Simulation summary

formula; space group; system; method; remark; result
Cd4S2SeTe; P3m1; -1% uniaxial strain along [0001]; Stillinger-Weber (force field); -; "E(ε) − E(0) 0.749 meV atom⁻¹; applied uniaxial stress (σ > 0 for tension) -0.873 GPa"
CoPtPdNi5; P4/mmm; +1% uniaxial strain along [110]; EAM (force field); -; "E(ε) − E(0) 0.509 meV atom⁻¹; applied uniaxial stress (σ > 0 for tension) 1.362 GPa"
LuGa2Al2; I4/mmm; -1% biaxial strain in the (001) plane; r2SCAN-L; -; "E(ε) − E(0) 1.495 meV atom⁻¹; direction-averaged in-plane stress σ_ip (positive for tension) -1.530 GPa"
tetragonal BaTiO3; -; +1.8% shear strain between [100] and [001]; rigid-ion Morse (force field); doubtful; "E(ε) − E(0) 1.694 meV atom⁻¹; shear stress 2.351 GPa"
D03-ordered Fe3Al; -; +2% biaxial strain in the (111) plane; EAM (force field); -; "E(ε) − E(0) 8.865 meV atom⁻¹; direction-averaged in-plane stress σ_ip (positive for tension) 5.461 GPa"
K2NaLaF6; I4/m; -1.5% biaxial strain in the (001) plane; SevenNet-l3i5 (machine-learned potential); -; "E(ε) − E(0) 1.329 meV atom⁻¹; direction-averaged in-plane stress σ_ip (positive for tension) -0.781 GPa"
Cu3AgTiTe4; I222; -2.4% biaxial strain in the (001) plane; PET-OMAD-S (machine-learned potential); -; "E(ε) − E(0) 6.098 meV atom⁻¹; direction-averaged in-plane stress σ_ip (positive for tension) -1.728 GPa"
CoB; I4_1/amd; +1% biaxial strain in the (001) plane; MACE-MPA-0 (machine-learned potential); -; "E(ε) − E(0) 2.083 meV atom⁻¹; direction-averaged in-plane stress σ_ip (positive for tension) 4.215 GPa"
BaZn2Bi2; I4/mmm; +1% uniaxial strain along [110]; MACE-MPA-0 (machine-learned potential); -; "E(ε) − E(0) 0.169 meV atom⁻¹; applied uniaxial stress (σ > 0 for tension) 0.181 GPa"
WAu5; P-62m; +2.4% biaxial strain in the (0001) plane; r²SCAN; doubtful: two programs disagree under PBEsol; E(ε) − E(0) 15.07 meV atom⁻¹
C4H9NO2Se; P-1; +1% uniaxial strain along [010]; rVV10; -; "E(ε) − E(0) 0.062 meV atom⁻¹; applied uniaxial stress (σ > 0 for tension) 0.452 GPa"
C6H3I2NSe3; P-1; +3% uniaxial strain along [010]; r2SCAN+D3(BJ); -; "E(ε) − E(0) 0.432 meV atom⁻¹; applied uniaxial stress (σ > 0 for tension) 0.262 GPa"